Relaxed structures from a DFT study of the Zn vacancy at the threading mixed (a+c) dislocation in ZnO (P63mc)

They can include metastable forms and reference structures, such as a clean host or a free molecule. Learned potentials proposed many of the starting structures, and made any amorphous part.

The defect in the dipole's cell (O336Zn335, charge -2), relaxed in r2SCAN:
671
Lattice="19.4025 -19.5811 2.2742 19.1206 19.5811 -3.3933 0 0 10.4225" pbc="T T T"
O 15.838 14.913 -2.088
O 21.895 9.306 -1.954
O 17.105 12.084 -2.046
O 23.552 12.125 -1.978
O 20.338 12.117 -1.939
O 18.945 14.944 -1.85
O 22.154 14.932 -1.821
Zn 28.389 7.452 -1.731
Zn 13.819 10.313 -1.716
Zn 26.739 10.233 -1.585
O 20.9 17.734 -1.615
O 17.702 17.778 -1.624
Zn 15.446 13.143 -1.533
Zn 25.176 7.473 -1.401
Zn 17.018 10.225 -1.449
Zn 23.516 10.26 -1.376
Zn 25.178 13.052 -1.388
Zn 26.931 4.718 -1.337
Zn 18.698 7.429 -1.313
Zn 21.958 7.465 -1.272
Zn 20.269 10.249 -1.337
Zn 21.943 13.05 -1.288
Zn 18.677 13.06 -1.35
Zn 17.236 15.875 -1.24
Zn 20.524 4.674 -1.097
Zn 23.756 4.684 -1.133
Zn 20.526 15.844 -1.139
Zn 35.711 0.868 -0.97
Zn 32.549 1.172 -0.992
Zn 28.915 2.034 -1.035
Zn 25.754 1.915 -0.91
Zn 19.294 18.643 -0.901
Zn 30.714 -0.666 -0.787
Zn 19.354 1.913 -0.814
Zn 22.556 1.91 -0.828
Zn 27.684 -0.839 -0.573
O 32.864 4.735 -0.638
Zn 21.318 -0.88 -0.483
Zn 24.512 -0.879 -0.527
O 8.456 1.939 -0.507
O 11.654 1.887 -0.522
Zn 34.555 3.727 -0.43
O 7.22 4.702 -0.284
Zn 26.515 -3.664 -0.2
Zn 13.01 0.562 -0.204
Zn 29.756 -3.592 -0.071
O 10.554 4.624 -0.125
O 9.028 7.47 -0.095
Zn 3.642 0.916 0.033
Zn 6.847 0.93 0.02
Zn 10.029 0.877 0.011
O 10.696 10.309 0.017
O 29.995 4.66 0.091
Zn 17.024 -3.744 0.173
O 12.311 7.384 0.15
O 28.307 7.485 0.231
Zn 5.582 3.733 0.25
Zn 8.835 3.716 0.31
O 13.873 10.313 0.284
Zn 31.61 -6.29 0.365
O 13.959 4.408 0.354
Zn 7.363 6.542 0.432
O 26.681 10.273 0.383
Zn 12.129 3.581 0.52
Zn 31.646 3.674 0.545
O 15.477 7.37 0.472
O 17.054 10.254 0.542
O 15.497 13.176 0.472
O 33.96 -1.578 0.621
O 26.918 4.675 0.629
Zn 10.601 6.477 0.593
Zn 29.978 6.526 0.649
O 25.149 7.469 0.568
O 20.284 10.251 0.645
O 23.496 10.276 0.599
O 18.722 13.074 0.642
O 25.132 13.102 0.587
Zn 15.578 -6.591 0.717
O 12.341 -4.746 0.667
O 18.724 7.417 0.674
O 21.962 7.449 0.706
O 21.938 13.081 0.692
O 10.741 -7.509 0.835
O 32.383 1.818 0.839
O 17.253 4.557 0.78
O 23.768 4.646 0.843
Zn 12.242 9.297 0.758
Zn 28.347 9.335 0.843
O 17.283 15.932 0.762
O 20.51 15.893 0.846
O 28.99 1.883 0.944
O 20.542 4.63 0.889
Zn 13.831 6.341 0.927
Zn 13.81 12.234 0.874
Zn 14.003 -9.372 0.978
O 35.714 1.091 1.012
Zn 15.398 9.291 1.044
Zn 14.043 -3.952 1.075
O 25.788 1.849 1.074
Zn 26.808 6.564 1.112
Zn 15.492 15.079 1.088
O 19.279 18.711 1.077
O 7.592 -7.483 1.214
O 9.3 -4.701 1.237
O 30.77 -0.755 1.18
O 16.165 1.724 1.194
O 19.373 1.838 1.173
O 22.581 1.852 1.155
Zn 28.577 3.78 1.183
Zn 17.078 6.489 1.249
Zn 18.646 9.323 1.239
Zn 25.131 9.338 1.15
Zn 17.04 12.159 1.154
Zn 12.419 -6.611 1.254
Zn 23.594 6.54 1.337
Zn 21.904 9.335 1.278
Zn 20.313 12.124 1.284
Zn 23.558 12.127 1.257
Zn 10.822 -9.367 1.44
O 27.725 -0.932 1.406
Zn 35.52 -0.87 1.405
Zn 15.585 3.636 1.363
Zn 20.35 6.538 1.379
Zn 18.851 14.913 1.355
Zn 22.113 14.908 1.413
O 6.208 -4.644 1.486
O 11.335 -1.959 1.538
O 21.339 -0.954 1.501
O 24.548 -0.951 1.454
Zn 25.408 3.742 1.487
O 34.515 3.921 1.532
O 14.926 -1.371 1.576
O 18.119 -1.014 1.574
Zn 18.907 3.739 1.561
Zn 22.178 3.746 1.587
Zn 17.664 17.69 1.587
Zn 20.86 17.682 1.62
Zn 9.249 -6.589 1.732
O 8.174 -1.831 1.674
Zn 32.5 -1.434 1.74
Zn 30.712 1.199 1.728
Zn 10.946 -3.848 1.791
O 23.339 -3.747 1.776
O 26.601 -3.746 1.793
O 4.978 -1.834 1.758
O 12.967 0.584 1.752
Zn 27.449 0.992 1.779
Zn 34.116 1.982 1.766
O 20.125 -3.753 1.875
Zn 17.823 0.915 1.939
Zn 20.998 0.955 1.904
Zn 24.215 0.958 1.859
O 23.352 -14.884 1.967
O 21.896 -6.545 2.039
O 25.139 -6.538 1.985
O 29.945 -3.672 1.963
O 10.05 0.947 1.984
O 3.674 0.969 2.015
O 6.881 0.981 2
O 20.126 -14.892 2.054
O 21.893 -12.116 2.128
O 25.143 -12.101 2.083
O 23.563 -9.327 2.102
O 26.828 -9.31 2.12
O 28.412 -6.492 2.073
O 16.961 -3.879 2.134
Zn 7.823 -3.721 2.109
Zn 29.377 -1.776 2.116
Zn 14.852 0.638 2.12
O 20.333 -9.344 2.231
Zn 4.631 -3.721 2.237
Zn 22.968 -1.845 2.207
Zn 26.175 -1.841 2.181
O 5.613 3.78 2.234
Zn 19.828 -18.694 2.346
O 16.957 -14.842 2.266
O 18.678 -12.1 2.316
O 18.688 -6.59 2.251
Zn 19.769 -1.85 2.285
O 8.88 3.777 2.301
O 31.688 -6.307 2.385
Zn 16.587 -1.968 2.394
Zn 13.053 -1.46 2.358
Zn 9.829 -0.977 2.362
Zn 6.591 -0.922 2.44
O 7.386 6.574 2.414
O 17.107 -9.334 2.52
Zn 21.764 -4.643 2.531
Zn 24.983 -4.629 2.477
Zn 3.373 -0.931 2.48
O 12.212 3.673 2.524
O 31.408 3.807 2.462
Zn 21.756 -15.881 2.556
Zn 28.29 -4.566 2.551
Zn 33.066 4.721 2.625
O 10.643 6.502 2.581
O 29.84 6.571 2.617
Zn 18.559 -15.913 2.68
Zn 23.531 -13.058 2.686
O 15.469 -12.091 2.671
Zn 25.202 -10.233 2.726
Zn 23.539 -7.441 2.672
Zn 26.785 -7.404 2.677
O 15.485 -6.548 2.681
Zn 18.63 -4.692 2.728
Zn 11.73 1.744 2.696
Zn 2.064 1.861 2.739
Zn 5.278 1.884 2.711
Zn 8.49 1.874 2.724
Zn 20.313 -13.083 2.795
Zn 21.979 -10.267 2.785
Zn 28.445 -10.22 2.81
Zn 20.349 -7.473 2.811
Zn 30.051 -7.334 2.828
O 12.284 9.28 2.754
O 28.255 9.325 2.812
O 13.911 -9.314 2.942
Zn 31.705 -4.348 2.897
O 13.845 -3.67 2.924
Zn 7.238 4.676 2.939
O 13.888 6.325 2.93
O 13.876 12.18 2.872
Zn 18.774 -10.267 2.991
O 33.369 -3.347 2.975
O 15.45 9.249 3.039
Zn 17.135 -13.064 3.06
O 12.306 -12.065 3.149
Zn 17.163 -7.475 3.118
O 28.358 3.692 3.143
Zn 10.537 4.587 3.085
O 26.701 6.512 3.083
Zn 9.01 7.474 3.121
O 25.079 9.312 3.121
O 17.104 12.121 3.147
O 15.605 15.02 3.147
O 12.33 -6.515 3.222
Zn 15.505 -4.661 3.227
O 17.116 6.437 3.239
O 18.674 9.287 3.223
Zn 10.66 10.331 3.224
O 23.55 12.127 3.231
Zn 15.584 -10.266 3.348
Zn 30.023 4.746 3.328
O 23.539 6.485 3.312
O 21.894 9.306 3.255
O 20.34 12.117 3.267
O 18.893 14.931 3.345
O 10.734 -9.295 3.404
O 35.527 -0.785 3.387
O 15.65 3.551 3.37
O 20.343 6.486 3.359
Zn 12.249 7.389 3.358
O 22.133 14.933 3.392
Zn 13.968 -13.064 3.5
O 32.428 -0.611 3.538
O 25.293 3.653 3.461
Zn 13.846 4.415 3.534
Zn 28.357 7.49 3.485
Zn 13.824 10.31 3.507
Zn 14.002 -7.48 3.589
O 18.91 3.666 3.551
O 22.127 3.671 3.568
Zn 26.727 10.248 3.626
O 17.671 17.749 3.57
O 20.881 17.723 3.601
O 9.166 -6.513 3.7
O 30.569 1.253 3.684
O 34.188 2.096 3.749
Zn 15.417 7.373 3.683
Zn 15.456 13.122 3.661
Zn 12.407 -10.245 3.811
O 10.807 -3.711 3.755
O 24.135 0.87 3.839
O 27.345 0.896 3.76
Zn 25.163 7.479 3.808
Zn 17.017 10.247 3.756
Zn 23.512 10.263 3.836
Zn 25.174 13.057 3.824
Zn 12.511 -4.685 3.916
O 17.78 0.84 3.916
O 20.946 0.875 3.883
Zn 26.902 4.727 3.875
Zn 18.694 7.438 3.897
Zn 21.954 7.465 3.939
Zn 20.271 10.248 3.875
Zn 18.695 13.044 3.884
Zn 21.945 13.048 3.926
Zn 33.922 -1.752 3.986
Zn 17.215 4.617 3.988
Zn 17.221 15.842 3.963
Zn 10.838 -7.468 4.08
O 7.739 -3.642 4.081
O 29.289 -1.896 4.107
O 14.774 0.582 4.08
Zn 20.521 4.676 4.112
Zn 23.749 4.683 4.077
Zn 20.494 15.831 4.069
O 4.585 -3.663 4.215
O 22.908 -1.916 4.185
O 26.112 -1.918 4.158
Zn 35.739 0.96 4.227
Zn 32.496 1.286 4.199
Zn 28.902 2.078 4.151
O 19.85 -18.605 4.329
O 19.712 -1.924 4.263
O 12.965 -1.321 4.321
O 9.742 -0.886 4.349
Zn 25.756 1.912 4.305
Zn 19.268 18.625 4.31
O 16.588 -2.094 4.371
O 6.527 -0.85 4.421
Zn 16.15 1.864 4.403
Zn 19.357 1.914 4.397
Zn 22.56 1.908 4.382
O 21.779 -15.823 4.535
Zn 7.635 -7.478 4.455
Zn 9.33 -4.731 4.484
O 21.699 -4.687 4.505
O 24.938 -4.672 4.458
O 28.254 -4.622 4.546
O 3.334 -0.87 4.459
Zn 30.68 -0.606 4.451
O 23.508 -7.451 4.648
Zn 27.703 -0.847 4.65
O 32.959 4.829 4.6
O 18.574 -15.806 4.653
O 23.539 -13.02 4.664
O 25.201 -10.221 4.707
O 26.779 -7.423 4.666
Zn 6.196 -4.668 4.726
O 18.534 -4.747 4.694
Zn 21.328 -0.882 4.727
Zn 24.528 -0.887 4.683
O 2.038 1.919 4.717
O 5.246 1.937 4.69
O 8.459 1.937 4.704
O 11.655 1.885 4.689
O 20.31 -13.028 4.768
O 21.958 -10.245 4.759
O 28.466 -10.221 4.798
O 20.29 -7.48 4.78
O 30.071 -7.381 4.83
Zn 11.254 -2.08 4.778
Zn 14.894 -1.295 4.807
Zn 18.108 -0.901 4.796
Zn 34.585 3.74 4.775
Zn 8.133 -1.884 4.904
O 7.223 4.7 4.926
O 17.111 -12.987 5.024
O 18.734 -10.241 4.96
O 31.684 -4.433 5.004
Zn 23.332 -3.681 5.001
Zn 26.577 -3.673 4.998
Zn 4.942 -1.876 4.989
Zn 13.011 0.56 5.006
Zn 18.251 -17.71 5.09
O 17.079 -7.495 5.085
Zn 20.138 -3.67 5.106
Zn 29.873 -3.59 5.129
O 10.554 4.621 5.085
O 9.026 7.464 5.113
Zn 23.395 -14.913 5.2
Zn 25.139 -6.483 5.216
O 15.349 -4.766 5.18
Zn 3.65 0.917 5.245
Zn 6.851 0.928 5.232
Zn 10.031 0.874 5.222
O 10.687 10.29 5.216
Zn 20.199 -14.924 5.29
Zn 25.159 -12.096 5.313
O 15.523 -10.239 5.313
Zn 23.585 -9.294 5.335
Zn 26.822 -9.277 5.345
Zn 21.918 -6.488 5.274
Zn 28.39 -6.443 5.309
O 29.865 4.791 5.287
Zn 21.943 -12.116 5.365
Zn 17.031 -3.74 5.383
O 12.309 7.378 5.36
Zn 17.064 -14.893 5.51
O 13.909 -12.973 5.466
Zn 20.387 -9.315 5.471
Zn 18.741 -6.529 5.493
Zn 5.586 3.731 5.462
Zn 8.837 3.714 5.521
O 28.275 7.533 5.451
O 13.872 10.296 5.502
Zn 18.768 -12.11 5.559
O 13.9 -7.511 5.554
Zn 31.626 -6.342 5.557
Zn 31.594 4.02 5.626
O 13.959 4.406 5.565
Zn 7.363 6.539 5.643
O 26.666 10.292 5.595
O 15.503 13.119 5.648
Zn 12.129 3.578 5.73
O 15.477 7.363 5.682
O 17.058 10.246 5.744
O 12.32 -10.251 5.776
Zn 17.197 -9.333 5.76
O 26.869 4.703 5.84
Zn 10.599 6.474 5.804
O 25.13 7.484 5.777
O 23.488 10.283 5.81
O 25.125 13.11 5.798
Zn 15.596 -12.107 5.9
Zn 15.583 -6.581 5.925
O 12.344 -4.735 5.879
O 33.873 -1.718 5.935
Zn 29.954 6.635 5.891
O 18.722 7.416 5.883
O 21.955 7.452 5.917
O 20.282 10.254 5.856
O 18.717 13.072 5.866
O 21.935 13.083 5.904
O 17.283 15.918 5.935
O 10.74 -7.494 6.046
Zn 33.329 -3.654 6.007
O 17.25 4.555 5.991
Zn 12.235 9.291 5.969
O 20.501 15.888 6.05
O 28.962 1.97 6.127
O 20.536 4.631 6.098
O 23.751 4.651 6.053
Zn 13.83 6.338 6.137
Zn 28.337 9.379 6.065
Zn 13.803 12.223 6.105
Zn 14.01 -9.358 6.188
O 35.758 1.018 6.208
O 32.561 1.328 6.18
Zn 14.046 -3.937 6.285
O 25.784 1.858 6.287
Zn 26.786 6.588 6.326
Zn 15.403 9.285 6.254
O 19.249 18.695 6.286
Zn 12.414 -12.11 6.392
O 7.587 -7.472 6.422
O 9.296 -4.695 6.449
O 30.62 -0.6 6.389
O 16.164 1.724 6.405
O 19.372 1.838 6.383
O 22.58 1.854 6.366
Zn 28.525 3.844 6.417
Zn 25.123 9.349 6.364
Zn 17.039 12.143 6.393
Zn 15.542 14.976 6.446
Zn 12.421 -6.602 6.463
Zn 17.078 6.487 6.461
Zn 18.646 9.321 6.451
Zn 21.901 9.337 6.491
Zn 20.313 12.125 6.504
Zn 23.554 12.133 6.471
Zn 10.813 -9.352 6.646
O 27.697 -0.917 6.619
Zn 35.524 -0.914 6.648
Zn 15.583 3.635 6.574
Zn 20.346 6.538 6.59
Zn 23.585 6.544 6.55
Zn 18.837 14.918 6.594
Zn 22.106 14.913 6.624
O 6.198 -4.639 6.698
O 11.332 -1.956 6.748
O 21.336 -0.953 6.711
O 24.536 -0.95 6.663
Zn 25.382 3.744 6.702
O 34.524 3.865 6.738
O 14.925 -1.373 6.786
O 18.118 -1.013 6.785
Zn 32.506 -0.665 6.79
Zn 18.903 3.738 6.772
Zn 22.168 3.746 6.799
Zn 17.625 17.667 6.817
Zn 20.842 17.679 6.825
Zn 9.245 -6.582 6.943
O 8.169 -1.83 6.885
Zn 10.943 -3.844 7.001
O 23.335 -3.746 6.984
O 26.586 -3.745 6.987
O 4.968 -1.835 6.97
O 12.967 0.584 6.962
Zn 27.464 1.008 6.976
Zn 30.696 1.463 6.963
Zn 34.2 1.944 7.008
O 18.245 -17.636 7.068
O 20.127 -3.75 7.084
O 29.884 -3.659 7.119
Zn 17.823 0.915 7.149
Zn 20.997 0.955 7.114
Zn 24.215 0.957 7.067
O 23.361 -14.881 7.178
O 25.14 -6.539 7.197
O 10.049 0.947 7.195
O 3.673 0.963 7.227
O 6.879 0.98 7.212
O 20.145 -14.879 7.263
O 21.902 -12.111 7.339
O 25.146 -12.1 7.294
O 23.566 -9.325 7.312
O 26.826 -9.311 7.329
O 21.9 -6.543 7.25
O 28.414 -6.498 7.294
O 16.965 -3.875 7.344
Zn 7.816 -3.719 7.32
Zn 29.381 -1.745 7.325
Zn 14.852 0.638 7.331
O 20.34 -9.338 7.441
Zn 4.616 -3.722 7.448
Zn 22.962 -1.846 7.417
Zn 26.163 -1.841 7.388
O 5.609 3.776 7.446
O 16.979 -14.829 7.479
O 18.692 -12.09 7.528
O 18.695 -6.583 7.461
O 31.676 -6.413 7.537
Zn 19.767 -1.849 7.496
O 31.394 3.641 7.463
O 8.879 3.775 7.512
Zn 19.84 -18.679 7.557
Zn 16.587 -1.966 7.606
Zn 13.051 -1.456 7.569
Zn 9.825 -0.977 7.574
O 7.38 6.567 7.626
O 17.123 -9.318 7.728
Zn 21.764 -4.642 7.742
Zn 24.978 -4.628 7.685
Zn 3.358 -0.937 7.691
Zn 6.583 -0.923 7.652
O 12.212 3.67 7.735
Zn 21.767 -15.877 7.768
Zn 28.259 -4.562 7.766
Zn 33.057 4.613 7.839
O 10.641 6.496 7.793
Zn 18.585 -15.888 7.899
Zn 23.535 -13.057 7.898
O 15.502 -12.05 7.87
Zn 25.202 -10.234 7.939
Zn 23.541 -7.44 7.885
Zn 26.783 -7.408 7.897
O 15.491 -6.541 7.891
Zn 18.633 -4.687 7.94
Zn 11.729 1.742 7.907
Zn 5.276 1.88 7.923
Zn 8.489 1.872 7.935
O 29.874 6.486 7.855
Zn 20.325 -13.073 8.009
Zn 21.984 -10.263 7.998
Zn 28.44 -10.229 8.021
Zn 20.353 -7.469 8.024
O 33.375 -3.62 8.015
Zn 2.064 1.853 7.952
O 12.282 9.268 7.966
O 28.267 9.297 8.031
Zn 30.04 -7.364 8.077
Zn 31.538 -4.458 8.1
O 13.848 -3.665 8.138
O 13.888 6.319 8.141
O 13.852 12.194 8.111
Zn 18.783 -10.258 8.204
O 13.923 -9.3 8.155
Zn 7.235 4.67 8.152
Zn 17.148 -13.049 8.267
Zn 17.171 -7.462 8.332
Zn 10.536 4.582 8.297
O 26.713 6.504 8.296
Zn 9.005 7.461 8.335
O 15.444 9.242 8.25
O 25.084 9.307 8.335
O 12.314 -12.041 8.361
O 12.333 -6.507 8.432
Zn 15.507 -4.656 8.436
O 28.402 3.682 8.381
O 18.679 9.275 8.435
Zn 10.65 10.305 8.441
O 17.116 6.434 8.452
O 23.546 6.487 8.526
Zn 15.604 -10.233 8.565
O 10.732 -9.28 8.614
O 35.454 -0.873 8.596
O 15.65 3.549 8.581
Zn 30.131 4.642 8.559
O 20.348 6.483 8.571
Zn 12.249 7.381 8.569
Zn 14.013 -12.959 8.738
O 32.456 -0.679 8.733
O 25.307 3.662 8.676
Zn 13.846 4.41 8.746
Zn 14.008 -7.465 8.8
O 18.911 3.666 8.763
O 22.133 3.673 8.781
O 9.165 -6.506 8.912
O 30.579 1.215 8.909
Zn 15.415 7.368 8.894
Zn 12.411 -10.213 9.016
O 10.807 -3.706 8.966
O 24.131 0.876 9.049
O 27.338 0.904 8.963
O 34.214 2.063 8.975
Zn 12.512 -4.677 9.127
O 17.779 0.839 9.127
O 20.943 0.876 9.094
Zn 33.803 -2.011 9.189
Zn 17.215 4.615 9.2
Zn 10.84 -7.453 9.292
O 7.737 -3.638 9.292
O 29.258 -1.887 9.32
O 14.773 0.58 9.292
O 4.579 -3.66 9.425
O 22.897 -1.914 9.396
O 26.09 -1.911 9.369
O 19.857 -18.625 9.539
O 19.705 -1.926 9.474
O 12.962 -1.319 9.532
O 16.583 -2.098 9.583
O 9.739 -0.884 9.561
O 6.522 -0.848 9.632
Zn 16.149 1.863 9.615
O 21.775 -15.829 9.748
Zn 7.63 -7.461 9.67
Zn 9.329 -4.723 9.696
O 21.682 -4.691 9.715
O 24.899 -4.678 9.666
O 28.142 -4.631 9.749
O 3.322 -0.871 9.67
O 18.571 -15.828 9.873
O 23.534 -13.024 9.876
O 25.195 -10.226 9.919
O 23.499 -7.456 9.861
O 26.765 -7.434 9.88
O 18.524 -4.754 9.907
Zn 6.191 -4.66 9.938
O 2.024 1.912 9.93
O 5.24 1.938 9.903
O 20.302 -13.036 9.983
O 21.952 -10.25 9.972
O 28.454 -10.241 10.009
O 20.283 -7.486 9.993
O 31.303 -4.603 9.978
Zn 11.251 -2.076 9.991
Zn 14.889 -1.297 10.02
Zn 18.102 -0.903 10.008
O 30.044 -7.428 10.066
Zn 8.129 -1.88 10.115
O 17.097 -13.005 10.233
O 18.725 -10.251 10.173
Zn 23.306 -3.678 10.215
Zn 4.933 -1.872 10.199
Zn 18.267 -17.735 10.316
O 17.071 -7.511 10.299
Zn 20.125 -3.672 10.319
Zn 23.391 -14.917 10.412
Zn 25.132 -6.485 10.425
O 15.345 -4.777 10.391
Zn 20.195 -14.932 10.505
Zn 25.155 -12.101 10.525
O 15.511 -10.275 10.531
Zn 23.58 -9.299 10.547
Zn 21.911 -6.491 10.485
Zn 28.39 -6.441 10.499
Zn 21.936 -12.12 10.578
Zn 26.819 -9.283 10.556
Zn 17.059 -14.907 10.724
O 13.897 -13.055 10.696
Zn 20.378 -9.322 10.683
Zn 18.732 -6.538 10.706
Zn 18.754 -12.12 10.771
O 13.896 -7.525 10.766
O 12.319 -10.281 10.982
Zn 17.183 -9.351 10.975
Zn 15.578 -12.145 11.13
Zn 12.427 -12.134 11.613
O 18.215 -17.675 12.29
